We ran PBE on monoclinic Ge5SiN8 (Pm, No. 6) (uniaxial strain ∥ [001]: +2%) and found that its maximum first-shell bond length around germanium is 1.901 Å and its average transverse strain is -0.575 %.